We ran PBEsol + defect scattering theory on C on Si's site in TiSi2 [Cmcm] (the 4c Si site whose nearest neighbor is Si at 2.51 Å) (remark: not checked against measurements; another form has nearly the same energy) and found that its orientationally averaged specific residual resistivity (dilute limit) is 15.8 μΩ cm per at.%.

When a Rh-on-Ni substitution (RhNi) in nickel monoaluminide [Pm-3m, #221] is calculated with RPBE + defect scattering theory (remark: not checked against measurements), the specific residual resistivity (dilute limit) is 2.18 μΩ cm per at.%.

When interstitial Nb (Nb_i) in cobalt disilicide [Fm-3m, #225] is calculated with PBEsol + defect scattering theory (remark: not checked against measurements), the specific residual resistivity (dilute limit) is 9.76 μΩ cm per at.%.